{"compound": "AsSeCl", "space_group": "P3m1", "system": "+3% biaxial strain in the (0001) plane, other dimensions held", "method": "r²SCAN+D3(BJ)", "softest optical mode frequency at q = 0 (negative if unstable) [1/cm]": 67.47}
{"compound": "Pt2Mo-type VNi₂", "space_group": "#71", "system": "+1% uniaxial strain along [001]", "method": "MEAM (force field)", "remark": "doubtful: it relaxed to a cell whose proportions differ from the given one's by over 8%", "softest optical mode frequency at q = 0 (negative if unstable) [1/cm]": 222.4}
{"compound": "tetragonal ordered Sr₀.₈Ba₀.₂O", "space_group": "#139", "method": "r²SCAN+D4", "softest optical mode frequency at q = 0 (negative if unstable) [1/cm]": 63.95, "average high-frequency dielectric constant": 3.602, "n_avg (long-wavelength limit, mean over directions)": 1.898, "n_e − n_o": -0.004}
{"compound": "orthorhombic TiMo₂", "space_group": "#67", "method": "PET-OMat-S (machine-learned potential)", "softest optical mode frequency at q = 0 (negative if unstable) [1/cm]": 36.84}